Simulation summary

At the r²SCAN+D3(BJ)-ATM level, neutral interstitial hydrogen in O6RhRuSr2 (No. 148) (30-atom supercell, elemental reference states) (remark: doubtful: it includes the strain energy of another functional's geometry) shows a formation energy E_f of 0.14 eV.

According to rVV10, a sheet of Bi3Sb3S4Te5 (P1) (2 layers) (remark: doubtful) has an E_vac − E_VBM of 4.91 eV.

At the r²SCAN+rVV10 level, a sheet of WMoSSe3 (P2/m) (1 layer) (remark: doubtful) shows an E_vac − E_VBM of 5.41 eV.

At the HSE06 level, the Al3Co2Pt (110) surface (No. 123) (7.9-Å-thick slab) (remark: doubtful) shows an electron work function of 4.90 eV.

At the PBEsol level, the BaSe3 (001) surface (No. 63) (14.6-Å-thick slab) shows an E_vac − E_VBM of 4.36 eV.

According to r²SCAN+D3(BJ)-ATM, a germanium substitutional on aluminum in AlGaHgTe4 (No. 82) (site fraction 1/5) has a net spin magnetic moment per cell of 0.995 μB and a largest local magnetic moment (spin contribution) of 0.109 μB.

At the r2SCAN level, the (10-10) surface of NiGaF6 (R-3) (7.1 Å film) shows an E_vac − E_VBM of 9.51 eV.

According to HISS, Ni2Pd2PtZr (No. 44) has a bulk modulus B of 209 GPa.